Sr2Si2S3O3 [Fmmm, #69]
functional: SevenNet-l3i5 (machine-learned potential)
remark: doubtful: the cell and its end members may not have kept one structure
mixing energy relative to SrSiO3 and SrSiS3 in the Pm-3m structure: 257.4 meV atom⁻¹